| Compound | Symmetry | Case | Method | Remark | Result |
|---|---|---|---|---|---|
| B2NP | R3m | neutral B-on-P antisite (site 2 of 2), 32-atom cell, from the pure elements | DFT (LDA) | doubtful: it includes the strain energy of another functional's geometry | defect formation energy 1.24 eV |
| orthorhombic TiMo₃S₆Se₂ | Pmm2 | - | HSE06+D3(BJ) | - | density of states within about 0.4 eV of the Fermi level 0.215 states/eV per atom |
| tetragonal intermetallic MgY₂Al | P4/mmm | neutral Al vacancy (V_Al), 32-atom cell | TASK | - | density of states within about 0.4 eV of the Fermi level 0.650 states/eV per atom |
| tetragonal LaRhBN | P4/nmm | Y atom occupying a La lattice site (Y_La), 1 in 8 | DFT-PBEsol | - | substitution energy -0.12 eV |
| orthorhombic Cu₄Cd₂HfSnS₈ | Amm2 | - | MACE-MPA-0 (machine-learned potential) | - | shear modulus (Hill average) 19.75 GPa; Young's modulus (Hill average) 53.58 GPa; highest zone-centre vibration of the computed cell 358.6 cm⁻¹; energy of mixing from Cu2CdSnS4 and Cu2CdHfS4 in the I-42m structure -3.143 meV/atom; Poisson's ratio (Hill average) 0.357; longitudinal speed of sound in a polycrystal 4.238 km/s |
| rhombohedral titanium indium nitride Ti₂In₂N | R3̄m | neutral In-on-Ti antisite defect (In_Ti), 35-atom cell, from the pure elements | BEEF-vdW | doubtful: it includes the strain energy of another functional's geometry | defect formation energy 3.52 eV |
| orthorhombic Cd₂Zn₃S₃Se₂ | Imm2 | (100) facet, 7.9 Å film | WC | doubtful: it includes the strain energy of another functional's geometry | surface energy 0.48 J/m² |
| cubic intermetallic Sc₂AgGa | Fm3̄m | Pb atom occupying a Ga lattice site (Pb_Ga), 1 in 8 | rMS-RPBEl | - | density of states within about 0.4 eV of the Fermi level 0.723 states/eV per atom |
| tetragonal lanthanum ruthenium gallium boride LaRu₂Ga₂B | P4/mmm | neutral Ga vacancy (V_Ga), 24-atom cell, from the pure elements | PET-OMAD-S (machine-learned potential) | - | defect formation energy 2.21 eV |
| In4SbTe3 | I4/mmm | (100) surface, 9.2 Å film | SOGGA | - | work function 4.34 eV |
| monoclinic MgZrGe₂O₇ | C2 | neutral O vacancy (V_O) (site 3 of 4), 33-atom cell | r2SCAN+rVV10 | - | calculated widest gap near the Fermi level 4.073 eV; calculated gap between filled and empty levels 4.073 eV |
| Na2AuSn3 | P63/mmc | - | DFT-HSE06 | - | calculated gap between filled and empty levels 0.000 eV |
| NiAlGe | F-43m | (110) surface, 9.9 Å film | SG4 | doubtful | density of states within about 0.2 eV of the Fermi level 0.348 states/eV per atom |
| ReSeTe | - | two-dimensional crystal | DFT-r2SCAN | - | ionization potential 5.06 eV |
| tetragonal potassium sodium vanadium selenide KNa₂VSe₄ | I4̄2m | - | DFT-PBEsol | - | volume 28.7 Å³ per atom |
| tetragonal intermetallic Sc₃Zn₂Ga | P4/mmm | - | DFT-HSE06 | - | calculated band gap 0.00 eV |